DFT results

Compound, Symmetry, Theory, Result
Ba3Cu2Cd2As4, P-3m1, MACE-MPA-0 (machine-learned potential), polycrystalline shear modulus in the Voigt-Reuss-Hill approximation 27.29 GPa; isotropic Young's modulus in the Voigt–Reuss–Hill (VRH) scheme 69.05 GPa; C11 92.98 GPa; C12 33.51 GPa; C13 30.37 GPa; C33 70.94 GPa
MgCdHg2Te4, P-42m, PBEsol, polycrystalline shear modulus in the Voigt-Reuss-Hill approximation 13.30 GPa; isotropic Young's modulus in the Voigt–Reuss–Hill (VRH) scheme 35.92 GPa; C11 51.03 GPa; C12 35.09 GPa; C13 34.64 GPa
Ge7S2Se2Te3, C2/m, PET-OMAD-S (machine-learned potential), polycrystalline shear modulus in the Voigt-Reuss-Hill approximation 30.22 GPa; isotropic Young's modulus in the Voigt–Reuss–Hill (VRH) scheme 75.74 GPa; polycrystalline Poisson's ratio ν (Hill average) 0.253; polycrystalline longitudinal sound velocity 3.963 km/s; transverse acoustic velocity v_T in polycrystalline form 2.279 km/s; θ_D from elastic constants 266.1 K
As2Ga2In3P3, R3m, MACE-MPA-0 (machine-learned potential), polycrystalline shear modulus in the Voigt-Reuss-Hill approximation 27.03 GPa; isotropic Young's modulus in the Voigt–Reuss–Hill (VRH) scheme 70.86 GPa; C11 102.8 GPa; C12 43.76 GPa; C13 37.84 GPa; C33 117.7 GPa
CaMgO6Ti2, R3, PBEsol, polycrystalline shear modulus in the Voigt-Reuss-Hill approximation 74.58 GPa; isotropic Young's modulus in the Voigt–Reuss–Hill (VRH) scheme 192.8 GPa; highest Γ-point phonon frequency of the simulation cell 732.0 cm⁻¹; energy relative to the composition-weighted average of MgTiO3 and CaTiO3 in their R-3 forms 6.236 meV atom⁻¹; polycrystalline Poisson's ratio ν (Hill average) 0.293; polycrystalline longitudinal sound velocity 8.113 km/s
As3B7N4, I-4m2, PBEsol, polycrystalline shear modulus in the Voigt-Reuss-Hill approximation 181.2 GPa; isotropic Young's modulus in the Voigt–Reuss–Hill (VRH) scheme 430.7 GPa; C11 451.6 GPa; C12 107.2 GPa; C13 125.2 GPa; C33 455.6 GPa
GaS, Pnnm, PBEsol, polycrystalline shear modulus in the Voigt-Reuss-Hill approximation 24.66 GPa; isotropic Young's modulus in the Voigt–Reuss–Hill (VRH) scheme 57.76 GPa; highest Γ-point phonon frequency of the simulation cell 385.4 cm⁻¹; polycrystalline Poisson's ratio ν (Hill average) 0.171; polycrystalline longitudinal sound velocity 3.837 km/s; transverse acoustic velocity v_T in polycrystalline form 2.417 km/s
CsLiTe2Zn, P3m1, SevenNet-l3i5 (machine-learned potential), polycrystalline shear modulus in the Voigt-Reuss-Hill approximation 9.47 GPa; isotropic Young's modulus in the Voigt–Reuss–Hill (VRH) scheme 24.69 GPa; C11 33.60 GPa; C12 15.84 GPa; C13 12.24 GPa; C33 41.09 GPa
CdHg3SSe2Te, Amm2, SevenNet-0 (machine-learned potential), polycrystalline shear modulus in the Voigt-Reuss-Hill approximation 9.50 GPa; isotropic Young's modulus in the Voigt–Reuss–Hill (VRH) scheme 26.40 GPa; polycrystalline Poisson's ratio ν (Hill average) 0.390; polycrystalline longitudinal sound velocity 2.770 km/s; transverse acoustic velocity v_T in polycrystalline form 1.177 km/s; θ_D from elastic constants 125.8 K
Cu2GaInS4, I-42m, PBEsol, polycrystalline shear modulus in the Voigt-Reuss-Hill approximation 31.50 GPa; isotropic Young's modulus in the Voigt–Reuss–Hill (VRH) scheme 83.82 GPa; C11 108.4 GPa; C12 72.19 GPa; C13 68.47 GPa; C33 106.2 GPa
Ca2O6PbZr, R3, r²SCAN, polycrystalline shear modulus in the Voigt-Reuss-Hill approximation 64.96 GPa; isotropic Young's modulus in the Voigt–Reuss–Hill (VRH) scheme 168.9 GPa; C11 253.7 GPa; C12 120.5 GPa; C13 91.95 GPa; C33 179.7 GPa
GeMg2Se4, I-42m, PBEsol, polycrystalline shear modulus in the Voigt-Reuss-Hill approximation 10.49 GPa; isotropic Young's modulus in the Voigt–Reuss–Hill (VRH) scheme 27.93 GPa; C11 43.05 GPa; C12 17.43 GPa; C13 24.88 GPa
Cu3Si2, R-3m, PET-OMAD-S (machine-learned potential), polycrystalline shear modulus in the Voigt-Reuss-Hill approximation 36.35 GPa; isotropic Young's modulus in the Voigt–Reuss–Hill (VRH) scheme 99.74 GPa; C11 148.0 GPa; C12 111.0 GPa; C13 103.5 GPa; C33 271.6 GPa
BaCu2Ni, R3m, PET-OMat-S (machine-learned potential), polycrystalline shear modulus in the Voigt-Reuss-Hill approximation 21.70 GPa; isotropic Young's modulus in the Voigt–Reuss–Hill (VRH) scheme 57.46 GPa; C11 121.1 GPa; C12 50.96 GPa; C13 21.65 GPa; C33 79.87 GPa
F6HfSr, Fm-3m, PBEsol, polycrystalline shear modulus in the Voigt-Reuss-Hill approximation 19.25 GPa; isotropic Young's modulus in the Voigt–Reuss–Hill (VRH) scheme 51.35 GPa; polycrystalline Poisson's ratio ν (Hill average) 0.334
GeSe5Zn4, I4, PET-OMAD-S (machine-learned potential), polycrystalline shear modulus in the Voigt-Reuss-Hill approximation 29.94 GPa; isotropic Young's modulus in the Voigt–Reuss–Hill (VRH) scheme 76.92 GPa; C11 129.5 GPa; C12 56.50 GPa; C13 30.47 GPa; C33 73.75 GPa
Al3Ga2InP6, P3m1, GFN1-xTB (tight binding), polycrystalline shear modulus in the Voigt-Reuss-Hill approximation 34.50 GPa; isotropic Young's modulus in the Voigt–Reuss–Hill (VRH) scheme 89.04 GPa; C11 119.7 GPa; C12 50.36 GPa; C13 37.49 GPa; C33 147.5 GPa
HfSc2Se4, Cmmm, PET-OMat-S (machine-learned potential), polycrystalline shear modulus in the Voigt-Reuss-Hill approximation 40.93 GPa; isotropic Young's modulus in the Voigt–Reuss–Hill (VRH) scheme 101.1 GPa; polycrystalline Poisson's ratio ν (Hill average) 0.235; polycrystalline longitudinal sound velocity 4.392 km/s; transverse acoustic velocity v_T in polycrystalline form 2.585 km/s; θ_D from elastic constants 301.5 K
AgInGa4Te3SSe4, Cm, PBEsol, polycrystalline shear modulus in the Voigt-Reuss-Hill approximation 16.66 GPa; isotropic Young's modulus in the Voigt–Reuss–Hill (VRH) scheme 43.28 GPa; highest Γ-point phonon frequency of the simulation cell 295.8 cm⁻¹; energy relative to the composition-weighted average of AgInGa4S4Se4 and AgInGa4Te4Se4 in their P-42m forms 3.095 meV atom⁻¹; polycrystalline Poisson's ratio ν (Hill average) 0.299; polycrystalline longitudinal sound velocity 3.256 km/s
Mg7S2Se2Te3, C2/m, MACE-MPA-0 (machine-learned potential), polycrystalline shear modulus in the Voigt-Reuss-Hill approximation 32.39 GPa; isotropic Young's modulus in the Voigt–Reuss–Hill (VRH) scheme 80.45 GPa; polycrystalline Poisson's ratio ν (Hill average) 0.242; polycrystalline longitudinal sound velocity 4.825 km/s; transverse acoustic velocity v_T in polycrystalline form 2.816 km/s; θ_D from elastic constants 329.4 K
In4GaP5, Imm2, PET-OMAD-S+D3(BJ) (machine-learned potential), "polycrystalline shear modulus in the Voigt-Reuss-Hill approximation 32.13 GPa; isotropic Young's modulus in the Voigt–Reuss–Hill (VRH) scheme 84.00 GPa; polycrystalline Poisson's ratio ν (Hill average) 0.307; theoretical Vickers hardness (H_v, empirical model) 4.852 GPa; polycrystalline longitudinal sound velocity 4.897 km/s; transverse acoustic velocity v_T in polycrystalline form 2.583 km/s"
AlAs2In2P, Cm, PET-OMat-S (machine-learned potential), "polycrystalline shear modulus in the Voigt-Reuss-Hill approximation 31.22 GPa; isotropic Young's modulus in the Voigt–Reuss–Hill (VRH) scheme 79.21 GPa; polycrystalline Poisson's ratio ν (Hill average) 0.269; theoretical Vickers hardness (H_v, empirical model) 4.715 GPa; polycrystalline longitudinal sound velocity 4.632 km/s; transverse acoustic velocity v_T in polycrystalline form 2.606 km/s"
WPt, Pmma, MACE-MPA-0 (machine-learned potential), polycrystalline shear modulus in the Voigt-Reuss-Hill approximation 136.3 GPa; isotropic Young's modulus in the Voigt–Reuss–Hill (VRH) scheme 358.4 GPa; highest Γ-point phonon frequency of the simulation cell 145.0 cm⁻¹; polycrystalline Poisson's ratio ν (Hill average) 0.315; polycrystalline longitudinal sound velocity 4.963 km/s; transverse acoustic velocity v_T in polycrystalline form 2.581 km/s
BaGePdSi2, I4mm, PET-OMAD-S (machine-learned potential), polycrystalline shear modulus in the Voigt-Reuss-Hill approximation 42.67 GPa; isotropic Young's modulus in the Voigt–Reuss–Hill (VRH) scheme 108.5 GPa; C11 124.1 GPa; C12 57.63 GPa; C13 56.53 GPa; C33 123.4 GPa